At the GGA-PBEsol level, a 2D form of Ga2 In1 Se2 Te1 (+1% in-plane uniaxial strain perpendicular to the shortest lattice vector) shows an electron effective mass m* of 0.16 m₀.